First-principles data

Formula & System & Theory & Remark & Result \\
\hline
reaction of H₃O⁺(aq) with the SiO₂ model cluster Si(OH)₂F-OSiH₃ that hydrolyzes the Si–O bond & 1 further explicit water, etchant at 1 mol/L, associative path & ωB97M-V/C-PCM//B3LYP-D4 & this method missed its lab check; a structure keeps a stray imaginary mode; with so few waters the separated reactants lie too high, so the etchant seems too reactive & Gibbs energy barrier at 25 °C (largest rise from the reactants or any minimum reached first) 78.1 kJ/mol; log10 of the Eyring rate per bond in s⁻¹ (25 °C, 1 mol/L of etchant) -0.9 \\
SiO₂ etching by aqueous HF₂⁻ plus NH₄⁺ (cluster Si(OH)F₂-OSi(OH)₃, Si-O bond broken) & 3 further explicit waters, etchant at 1 mol/L, its parts already together, an alternative to the lowest path found, associative path & ωB97M-V/C-PCM//B3LYP-D4 & this method missed its lab check & Gibbs energy barrier at 25 °C (largest rise from the reactants or any minimum reached first) 44.8 kJ/mol \\
Ge-H bond oxidation by H₂O₂ in water (SiGe cluster model Ge(SiH₃)₂(OH)-H) & 3 further explicit waters, etchant at 1 mol/L, one-step oxidation & ωB97M-V/C-PCM//B3LYP-D4 & this method missed its lab check; B3LYP-D4 and ωB97M-V disagree, so the saddle may be misplaced; probably too high, as this functional overestimates saddles with a long O-O bond; ωB97M-V's barriers for Ge and SiGe are far above those from measured etch rates & Gibbs energy barrier at 25 °C (largest rise from the reactants or any minimum reached first) 155.7 kJ/mol; log10 of the Eyring rate per bond in s⁻¹ (25 °C, 1 mol/L of etchant) -14.5 \\
aqueous cleavage of the Si-Cl bond of Si(OSiH3)(OH)2-Cl (a cluster model of SiO2 with leftover Cl) by HF & 3 further explicit waters, etchant at 1 mol/L, an alternative to the lowest path found, direct path with no adduct & DLPNO-CCSD(T)/CBS//B3LYP-D4 plus ωB97M-V/SMD solvation & this method missed its lab check & Gibbs energy barrier at 25 °C (largest rise from the reactants or any minimum reached first) 57.7 kJ/mol \\
aqueous cleavage of the Si-H bond of Si(OSiH3)(SiH3)(OH)-H (a cluster model of silicon with oxygen) by HF & 3 further explicit waters, etchant at 1 mol/L, an alternative to the lowest path found, associative path & ωB97M-V/C-PCM//B3LYP-D4 & this method missed its lab check & Gibbs energy barrier at 25 °C (largest rise from the reactants or any minimum reached first) 74.2 kJ/mol \\
the aqueous cleavage of the Si-N bond of Si(NH2)2F-NHSiH3 (a cluster model of silicon nitride) by water & 4 further explicit waters, in pure water, associative path & PBE0-D3(BJ)/SMD//B3LYP-D4 & this method missed its lab check; ωB97M-V's Si-N barriers are far below those from measured etch rates & Gibbs energy barrier at 25 °C (largest rise from the reactants or any minimum reached first) 50.3 kJ/mol; log10 of the Eyring rate per bond in s⁻¹ (25 °C, in pure water) 4.0 \\
cleavage of the Ge–F bond of [GeF₄-F]⁻ by OH⁻ in water & 3 further explicit waters, etchant at 1 mol/L, associative path & PBE0-D3(BJ)/SMD//B3LYP-D4 & this method missed its lab check; continuum solvation is poor at so high a charge & Gibbs energy barrier at 25 °C (largest rise from the reactants or any minimum reached first) 58.4 kJ/mol; log10 of the Eyring rate per bond in s⁻¹ (25 °C, 1 mol/L of etchant) 2.6 \\
neutral Sc–O bond hydrolysis in ScF₂(H₂O)–OSc(OH)₂(H₂O) (Sc₂O₃ cluster model) in water & 3 further explicit waters, in pure water, hydrolysis & ωB97M-V/SMD//B3LYP-D4 & this method missed its lab check; the metal has fewer neighbors than in many solids, so may react far more easily than its film; the metal may hold too few waters; ωB97M-V's barriers on metals are below measured ones; forms with a further bridge, which can be much lower, were left out & Gibbs energy barrier at 25 °C (largest rise from the reactants or any minimum reached first) 56.7 kJ/mol; log10 of the Eyring rate per bond in s⁻¹ (25 °C, in pure water) 2.9 \\
aqueous cleavage of the Si-O bond of Si(OH)2-O in the ring Si(OH)2O(SiH2O)4 (a cluster model of SiO2) by HF & 3 further explicit waters, etchant at 1 mol/L, associative path & ωB97M-V/SMD//B3LYP-D4 & this method missed its lab check & Gibbs energy barrier at 25 °C (largest rise from the reactants or any minimum reached first) 45.9 kJ/mol; log10 of the Eyring rate per bond in s⁻¹ (25 °C, 1 mol/L of etchant) 4.7; log10 of the second-order Eyring rate constant per bond in L mol⁻¹ s⁻¹ (25 °C, dilute limit) 4.7 \\
the aqueous cleavage of the Si-O bond of Si(OSiH3)F2-OSiH3 (a cluster model of SiO2) by OH⁻ with N(CH3)4⁺ & 3 further explicit waters, etchant at 1 mol/L, its parts already together, associative path & r²SCAN-D4/SMD//B3LYP-D4 & this method missed its lab check & Gibbs energy barrier at 25 °C (largest rise from the reactants or any minimum reached first) 56.1 kJ/mol; log10 of the Eyring rate per bond in s⁻¹ (25 °C, 1 mol/L of preassociated etchant) 3.0 \\
the aqueous cleavage of the Si-N bond of Si(OH)-NH at a corner of the cage Si4(NH)6, whose other corners bear H (a cluster model of silicon nitride) by OH⁻ & 3 further explicit waters, etchant at 1 mol/L, associative path & ωB97M-V/SMD//B3LYP-D4 & this method missed its lab check; ωB97M-V's Si-N barriers are far below those from measured etch rates & Gibbs energy barrier at 25 °C (largest rise from the reactants or any minimum reached first) 59.0 kJ/mol; log10 of the Eyring rate per bond in s⁻¹ (25 °C, 1 mol/L of etchant) 2.5; log10 of the second-order Eyring rate constant per bond in L mol⁻¹ s⁻¹ (25 °C, dilute limit) 4.3 \\
aqueous cleavage of the Si-B bond of Si(OH)3-BH3⁻ (a cluster model of boron-doped silicon) by water & 3 further explicit waters, in pure water, direct path with no adduct & ωB97M-V/C-PCM//B3LYP-D4 & this method missed its lab check & Gibbs energy barrier at 25 °C (largest rise from the reactants or any minimum reached first) 137.2 kJ/mol; log10 of the Eyring rate per bond in s⁻¹ (25 °C, in pure water) -11.3 \\
oxidation of the Si-Ge bond in the SiGe cluster model Si(OH)₃-GeH₃ by aqueous peracetic acid & 3 further explicit waters, etchant at 1 mol/L, multistep oxidation & ωB97M-V/SMD//B3LYP-D4 & this method missed its lab check; ωB97M-V's barriers for Ge and SiGe are far above those from measured etch rates & Gibbs energy barrier at 25 °C (largest rise from the reactants or any minimum reached first) 81.2 kJ/mol; log10 of the Eyring rate per bond in s⁻¹ (25 °C, 1 mol/L of etchant) -1.4; log10 of the second-order Eyring rate constant per bond in L mol⁻¹ s⁻¹ (25 °C, dilute limit) -1.4 \\
aqueous SiH₃-H + HF₂⁻ reaction (Si-H bond broken) & 3 further explicit waters, etchant at 1 mol/L, associative path & PBE0-D3(BJ)/SMD//B3LYP-D4 & this method missed its lab check & Gibbs energy barrier at 25 °C (largest rise from the reactants or any minimum reached first) 70.2 kJ/mol; log10 of the Eyring rate per bond in s⁻¹ (25 °C, 1 mol/L of etchant) 0.5 \\
H₂O₂-induced Ti–N bond breaking without O–O dissociation at an oxidized titanium nitride surface in water (cluster model: Ti(OH)₃-NHTi(OH)₃) & 3 further explicit waters, etchant at 1 mol/L, a path on which the metal first binds the new group & LC-ωPBE-D3(BJ)/SMD//B3LYP-D4 & this method missed its lab check; the metal has fewer neighbors than in many solids, so may react far more easily than its film; the metal may hold too few waters; ωB97M-V's barriers on metals are below measured ones; forms with a further bridge, which can be much lower, were left out & Gibbs energy barrier at 25 °C (largest rise from the reactants or any minimum reached first) 50.0 kJ/mol; log10 of the Eyring rate per bond in s⁻¹ (25 °C, 1 mol/L of etchant) 4.0 \\
the aqueous cleavage of the Zr-O bond of Zr(OH)3-OSi(OH)3 (a cluster model of a silicate of Zr) by H2O2 (keeping its O-O bond) & 3 further explicit waters, etchant at 1 mol/L, a path on which the metal first binds the new group & r²SCAN-D4/SMD//B3LYP-D4 & this method missed its lab check; the metal has fewer neighbors than in many solids, so may react far more easily than its film; the metal may hold too few waters; ωB97M-V's barriers on metals are below measured ones; forms with a further bridge, which can be much lower, were left out & Gibbs energy barrier at 25 °C (largest rise from the reactants or any minimum reached first) 36.0 kJ/mol; log10 of the Eyring rate per bond in s⁻¹ (25 °C, 1 mol/L of etchant) 6.5 \\
H₃O⁺-promoted Si–N hydrolysis of the hydrogen-rich nitride or polysilazane cluster model SiH₃-NHSiH₃ in water & 3 further explicit waters, etchant at 1 mol/L, associative path & ωB97M-V/C-PCM//B3LYP-D4 & this method missed its lab check; rough, as its top isn't a saddle; ωB97M-V's Si-N barriers are far below those from measured etch rates & Gibbs energy barrier at 25 °C (largest rise from the reactants or any minimum reached first) 32.0 kJ/mol; log10 of the Eyring rate per bond in s⁻¹ (25 °C, 1 mol/L of etchant) 7.2 \\
cleavage of the Si–Cl bond in SiCl₃-Cl by aqueous HF & 3 further explicit waters, etchant at 1 mol/L, associative path & ωB97M-V/SMD//B3LYP-D4 & this method missed its lab check & Gibbs energy barrier at 25 °C (largest rise from the reactants or any minimum reached first) 58.1 kJ/mol; log10 of the Eyring rate per bond in s⁻¹ (25 °C, 1 mol/L of etchant) 2.6; log10 of the second-order Eyring rate constant per bond in L mol⁻¹ s⁻¹ (25 °C, dilute limit) 2.6 \\
Si–N bond cleavage by F⁻ in the silicon nitride cluster model Si(NH₂)₃-N(SiH₃)₂ in aqueous solution & 3 further explicit waters, etchant at 1 mol/L, associative path & ωB97M-V/SMD//B3LYP-D4 & this method missed its lab check; ωB97M-V's Si-N barriers are far below those from measured etch rates & Gibbs energy barrier at 25 °C (largest rise from the reactants or any minimum reached first) 85.8 kJ/mol; log10 of the Eyring rate per bond in s⁻¹ (25 °C, 1 mol/L of etchant) -2.2; log10 of the second-order Eyring rate constant per bond in L mol⁻¹ s⁻¹ (25 °C, dilute limit) -2.2 \\
the aqueous cleavage of the Si-O bond of Si(OH)2F-OH by HF with H3O⁺ & 3 further explicit waters, etchant at 1 mol/L, its parts already together, associative path & PBE0-D3(BJ)/SMD//B3LYP-D4 & this method missed its lab check & Gibbs energy barrier at 25 °C (largest rise from the reactants or any minimum reached first) 48.9 kJ/mol; log10 of the Eyring rate per bond in s⁻¹ (25 °C, 1 mol/L of preassociated etchant) 4.2 \\
aqueous cleavage of the Si-N bond of Si(SiH3)(NH2)2-NHSiH3 (a cluster model of silicon-rich nitride) by HF with H3O⁺ & 3 further explicit waters, etchant at 1 mol/L, its parts already together, associative path & ωB97M-V/SMD//B3LYP-D4 & this method missed its lab check; probably overstates the barrier, as another protonated group would leave first; ωB97M-V's Si-N barriers are far below those from measured etch rates & Gibbs energy barrier at 25 °C (largest rise from the reactants or any minimum reached first) 35.4 kJ/mol; log10 of the Eyring rate per bond in s⁻¹ (25 °C, 1 mol/L of preassociated etchant) 6.6 \\
reaction of Si(OSiH₃)₂F–OSiH₃ (model compound for SiO₂) with H₃PO₄ and the H₃O⁺ ion that cleaves the Si–O linkage in water & 3 further explicit waters, etchant at 1 mol/L, its parts already together, associative path & PBE0-D3(BJ)/SMD//B3LYP-D4 & this method missed its lab check & Gibbs energy barrier at 25 °C (largest rise from the reactants or any minimum reached first) 61.5 kJ/mol; log10 of the Eyring rate per bond in s⁻¹ (25 °C, 1 mol/L of preassociated etchant) 2.0 \\
the aqueous cleavage of the Si-O bond of Si(OSiH3)2F-OSiH3 (a cluster model of SiO2) by H2PO4⁻ & 3 further explicit waters, etchant at 1 mol/L, an alternative to the lowest path found, associative path & LC-ωPBE-D3(BJ)/SMD//B3LYP-D4 & this method missed its lab check & Gibbs energy barrier at 25 °C (largest rise from the reactants or any minimum reached first) 47.3 kJ/mol \\
aqueous-phase scission of the silicon–nitrogen bond in Si(CH₃)(OH)₂-NHSiH₃ (a molecular model for SiCN) by H₃PO₄ & 3 further explicit waters, etchant at 1 mol/L, associative path & r²SCAN-D4/SMD//B3LYP-D4 & this method missed its lab check; ωB97M-V's Si-N barriers are far below those from measured etch rates & Gibbs energy barrier at 25 °C (largest rise from the reactants or any minimum reached first) 38.6 kJ/mol; log10 of the Eyring rate per bond in s⁻¹ (25 °C, 1 mol/L of etchant) 6.0 \\